formula  symmetry  theory  result
Mg3IrO6 (magnesium iridium oxide)  R-3  r²SCAN  largest atomic moment 1.18 μB; magnetisation 0.00 T; lead of parallel spins over the best other order -60 meV per magnetic atom
Fe2Sr3Si3O12  Ia-3d  r²SCAN+U  volume 11.8 Å³ per atom
Zr3B4S  P63/mmc  r²SCAN  density 6.02 g/cm³; energy above competing phases 31 meV/atom; cohesive energy 6.83 eV/atom; states at Fermi level 0.12 per eV per atom
ordered Zr0.5Ti0.5N  P63/mmc  HSE  theoretical band gap 0.00 eV